BaPbTi2O6 (Amm2) | DFT-PBEsol | mean electron effective mass 0.74 electron masses
Al3PAs2 (P3m1) | DFT-PBEsol | mean electron effective mass 0.32 electron masses
LaGaO3 (lanthanum gallium oxide) (#74), ε_[001] = +1.5%, uniaxial | PBE+D3 | mean electron effective mass 0.39 electron masses
ordered Mo0.75W0.25S2 (#44) | rev-vdW-DF2 (remark: doubtful) | mean electron effective mass 0.60 electron masses
TaNb2VO10 (tantalum niobium vanadium oxide) (#6), ε_[010] = -2%, uniaxial | DFT (r2SCAN) | mean electron effective mass 1.98 electron masses
matlockite (PbFCl) (P4/nmm), +1.5% biaxial strain in the (001) plane | WC | mean electron effective mass 0.45 electron masses
W4SSe7 (P3m1), +0.8% biaxial strain in the (0001) plane | rev-vdW-DF2 | mean electron effective mass 0.48 electron masses
Zr2GeSiO8 (#82) | DFT (LDA) | mean electron effective mass 1.58 electron masses
InGa4AlN6 (P3m1), -3% uniaxial strain along [0001] | revPBE | mean electron effective mass 0.18 electron masses
Pb8S2Se5Te (Pm) | DFT-PBE (remark: doubtful) | mean electron effective mass 0.14 electron masses
rhombohedral BiAlO3 (#161), +3.6% shear, axes [0001] and [1-100] | DFT-PBE | mean electron effective mass 0.40 electron masses
Ti2Si3C5 (#156), ε_[0001] = +1%, uniaxial | DFT (LDA) (remark: doubtful) | mean electron effective mass 0.94 electron masses
BaSrZn2O2S2 (#38), (001) in-plane biaxial strain of -0.75% | DFT-PBEsol | mean electron effective mass 0.43 electron masses
33R-SiC, ε_[1-100] = -3%, uniaxial | DFT (LDA) | mean electron effective mass 0.48 electron masses [expt.: unstrained SiC (alpha, wurtzite, P63mc): electron mass 0.6 m_e (300 K)]
In2Al3B3N8 (#6) | DFT (r2SCAN) | mean electron effective mass 0.33 electron masses
Cu2InAlSe4 (copper indium aluminum selenide) (#164) | GLLB-SC | mean electron effective mass 0.15 electron masses